Calculated properties

[r2SCAN-D4/SMD//B3LYP-D4] F⁻-mediated splitting of Si(GeH3)(OH)2-GeH3 (SiGe model cluster) at its Si–Ge bond under aqueous conditions, no additional explicit waters, 1 M etchant, associative pathway (remark: this method missed its lab check; in ωB97M-V/SMD it lies below a neighboring minimum, so is no barrier from that side; with so few waters the separated reactants lie too high, so the etchant seems too reactive): ΔG(isolated reactants → transition state 2) for cleavage of the Si–Ge bond at 25 °C = -67.1 kJ mol⁻¹